optB88-vdW predicts that Ni2PtZrSi4 (space group Pm) (sheared by +4.5% between the [010] and [001] axes) has a calculated electronic band gap of 0.00 eV. DFT-PBE predicts that NbHfSi2 (space group R-3m) has a calculated electronic band gap of 0.00 eV.